{"compound": "melt-quenched amorphous InGaZnO4 (quench rate 270 K/ps)", "system": "Ga atom (bonded to 4 O; 3.24 Å from the defect) at interstitial H (charge -1; as H on metal; nearest metals In at 1.7 Å, Zn at 3.0 Å, Ga at 3.2 Å, Zn at 3.4 Å and Zn at 3.5 Å)", "method": "LAK on r²SCAN geometries", "remark": "such values missed their lab check; a learned potential made the glass; usually not the lowest form at this charge", "quadrupole interaction constant C_Q of the ⁷¹Ga nucleus [MHz]": 14.7}
{"compound": "Si(100)-(2×1):H (one H on each dimer atom) with 1.7 H per nm² replaced by F", "system": "reaction H(surface) + 1/2 F2(g) → F(surface) + 1/2 H2(g), cell area 1.18 nm²", "method": "RPBE//r²SCAN+rVV10", "remark": "r2SCAN+rVV10 missed its lab check on metals", "mean ΔE_rxn from zero up to this coverage [eV]": -3.55}
{"compound": "SiH4/m-HfO2(-111) (clean surface)", "system": "coverage 0.76 per nm², reacted: split into SiH3 (on O) and H (on Hf), 1 Si-H bond opened", "method": "ωB97M-V//r²SCAN+rVV10", "remark": "not checked against measurements; other products may be lower", "reactive adsorption energy relative to the gas-phase molecule (negative = exothermic) [eV]": -1.03}
{"compound": "bare (-111) surface of monoclinic ZrO2", "system": "C atom (bonded to H and 2 O, and to O of the surface) of intact adsorbed HCOOH, coverage = 0.75/nm2", "method": "r²SCAN ΔSCF on r²SCAN+rVV10 geometries", "remark": "its lab check passed, but had no case like this; at best metastable, as a reacted form is lower", "C 1s XPS binding energy referred to the vacuum level of the surface before adsorption and calibrated to a single measured peak [eV]": 294.45}
{"compound": "a-SiO2 with an OH site density of 4.1 sites/nm²", "system": "reaction C3H9Si* + H2 → C3H10Si + H* at a full inhibitor layer of (dimethylamino)trimethylsilane (bound by SiMe3(NMe2) + H* → SiC3H9* + C2H7N; 2.8 per nm²), supercell area 1.45 nm², p_gas = 10 Pa", "method": "transition-state theory on r²SCAN+rVV10", "remark": "this method missed its lab check on layers' densities and losses; one patch of a glass that a learned potential made; the loss may only thin the layer; the slab has a lower form", "common logarithm of the net per-site reaction rate in s⁻¹ at 150 °C, competition from other reactions ignored": -26.8, "common logarithm of the net per-site reaction rate in s⁻¹ at 250 °C, competition from other reactions ignored": -21.1, "common logarithm of the net per-site reaction rate in s⁻¹ at 350 °C, competition from other reactions ignored": -17.3, "common logarithm of the net per-site reaction rate in s⁻¹ at 450 °C, competition from other reactions ignored": -14.5}
{"compound": "clean W(110)", "system": "reaction HfCp(NMe2)3 → C11H22HfN3* + H* (by C-H scission; HfCp(NMe2)3 = (cyclopentadienyl)tris(dimethylamido)hafnium) at a full inhibitor layer of hexafluoroacetylacetone (enol) (bound by Hhfac → C5HO2F6* + ½ H2; 2.0 per nm²), supercell area of 1.48 nm²", "method": "optB88-vdW//r²SCAN+rVV10", "remark": "not checked against measurements; a product has no bond to the surface, and might desorb", "reaction energy with the products still adsorbed, referenced to the separated reactants [eV]": -1.66}
{"compound": "Mo self-diffusion along the Σ17 (530)[001] symmetric tilt grain boundary in bcc Mo", "method": "DFT (PBEsol)", "remark": "the same calculation in r2SCAN missed its lab check", "vacancy formation energy of Mo [eV]": 1.44, "formation energy E_f of the Mo self-interstitial defect [eV]": 1.55}
{"compound": "a-Ga2O3", "system": "O atom (bonded to 3 Ga at 1.85 to 2.01 Å) (the higher in coupling of 2 such), defect-free, melt-quenched sample 4", "method": "r²SCAN with semicore states", "remark": "such values missed their lab check; a learned potential made the glass", "NQCC C_Q for ¹⁷O [MHz]": 4.39}
{"compound": "HF/H3PO4-induced Si–O scission in Si(OH)2F-OSiH3 (a cluster mimicking SiO2) in aqueous medium", "system": "3 extra explicit H2O, [preassociated etchant] = 1 M, associative mechanism", "method": "ωB97M-V/C-PCM//B3LYP-D4", "remark": "this method missed its lab check", "G(reactant complex) − G(separated reactants) at 25 °C [kJ mol⁻¹]": 31.1, "G(TS1) − G(separated reactants) for Si–F formation at 25 °C [kJ mol⁻¹]": 53.1, "ΔG for forming the first intermediate, an adduct, from the separate reactants at 25 °C [kJ mol⁻¹]": 35.6, "TS2 free energy referenced to the free reactants (H-transfer step, T = 25 °C) [kJ mol⁻¹]": 47.6, "Gibbs free energy of the second intermediate (adduct) relative to the separated reactants at 25 °C [kJ mol⁻¹]": 29.1, "ΔG of the product complex vs. separated reactants (25 °C) [kJ mol⁻¹]": 41.9}
{"compound": "[1-100] symmetric tilt grain boundary with (11-23) boundary plane in hcp Ru", "method": "DFT (PBEsol)", "remark": "the same calculation in r2SCAN missed its lab check", "GB energy [J/m²]": 2.014}
{"compound": "β-Si3N4", "space_group": "P63/m", "system": "interstitial Ti, charge 0, spin 1, about Ci symmetry, nucleus: Si with 4 N at 1.72 to 1.76 Å, 2.8 Å from the atom with the most spin, mean of 2 alike", "method": "DD-PBE0 on HSE06 geometries", "remark": "this charge is never the stable one; the isotropic part lacks core polarization", "Fermi-contact hyperfine coupling a for silicon-29 [MHz]": 3.93, "anisotropic ²⁹Si hyperfine constant b (A∥ = a + 2b) [MHz]": -1.10}
{"compound": "CoCp(CO)2 adsorbed on Co(0001)", "method": "detailed balance with unit sticking on rev-vdW-DF2", "remark": "this method missed its lab check on binding energies", "desorption rate constant at 200 °C, log10(k/s⁻¹)": -8.3, "desorption rate constant at 300 °C, log10(k/s⁻¹)": -3.6, "desorption rate constant at 400 °C, log10(k/s⁻¹)": -0.3}